Calculated properties

compound  system  functional  remark  result
clean Si(001)-(2×1)  reaction SiF4(g) → SiF3* + F* (dissociative adsorption; the two halves go to the two atoms of one dimer) at whichever two nearby dimer atoms give the lowest path (bare Si and bare Si), 2.36 nm² cell  transition-state theory on rev-vdW-DF2//r2SCAN+rVV10  r2SCAN+rVV10 missed its lab check on barriers  log rate (base 10, s⁻¹ per free site) with the gas at 1 Torr as the initial state, at 400 °C 0.6; log rate (base 10, s⁻¹ per free site) with the gas at 1 Torr as the initial state, at 600 °C 1.0; log rate (base 10, s⁻¹ per free site) with the gas at 1 Torr as the initial state, at 800 °C 1.3; log rate (base 10, s⁻¹ per free site) with the gas at 1 Torr as the initial state, at 1000 °C 1.6; log k (base 10, s⁻¹) referenced to the adsorbed state, T = 400 °C 8.6; log k (base 10, s⁻¹) referenced to the adsorbed state, T = 600 °C 9.2
α-quartz SiO₂(0001) with 9.7 geminal OH groups per nm²  etch step (*O)SiF3 + HF(g) → *OH + SiF4(g) (HF breaking the last Si-O back bond, with a neighbouring group of the surface as the proton's relay; once the site has reacted with 1 HF), 1.44 nm² cell  transition-state theory on RPBE//r2SCAN+rVV10  r2SCAN+rVV10 missed its lab check on barriers; a higher saddle may lie on the way  lg(r/s⁻¹) per free surface site at 25 °C, starting from the gas at a pressure of 1 Torr -16.9; lg(r/s⁻¹) per free surface site at 250 °C, starting from the gas at a pressure of 1 Torr -9.2; lg(r/s⁻¹) per free surface site at 600 °C, starting from the gas at a pressure of 1 Torr -5.0; common logarithm of the elementary-step rate constant in s⁻¹ at 25 °C, referenced to the adsorbed state -10.5; common logarithm of the elementary-step rate constant in s⁻¹ at 250 °C, referenced to the adsorbed state -1.1